DFT-HSE06 gives carbon at a substitutional site complexed with interstitial copper (C_{Si}–Cu_{i}) in diamond cubic Si (overall spin moment 0 μB when the defect charge is +1, 1 μB when it is 0) (remark: one charge is never the lowest (negative U); the pair isn't bound at some charges) an E(+1/0) - E_VBM of 1.01 eV and a donor ionization energy (+1/0) of 0.13 eV.

G₀W₀@r2SCAN + r2SCAN relaxation energies predicts that W on Si's site in Si2ON2 (space group Cmc21) (remark: spin-orbit coupling matters here, and is left out; less sure for a partly filled d or f shell; the host's gap may be too narrow; not converged with the cell's size; not checked against measurements) has an E(+2/+1) - E_VBM of 2.03 eV.

DD-r2SCAN gives Ti on Mg's site in MgO (space group Fm-3m) (in its lowest form at each charge) (remark: not checked against measurements) an E(+1/0) - E_VBM of 5.94 eV, a pressure coefficient of the (+1/0) charge transition level with respect to the valence band edge of 11 meV/GPa and a pressure derivative of the (+1/0) level depth below the conduction-band minimum of 53 meV/GPa.

DFT-HSE06 predicts that interstitial O in wurtzite ZnO (space group P63mc) (in its lowest form at each charge) (remark: not checked against measurements) has an E(+1/0) - E_VBM of 0.68 eV, a pressure coefficient of the (+1/0) charge transition level with respect to the valence band edge of -21 meV/GPa and a pressure derivative of the (+1/0) level depth below the conduction-band minimum of 37 meV/GPa.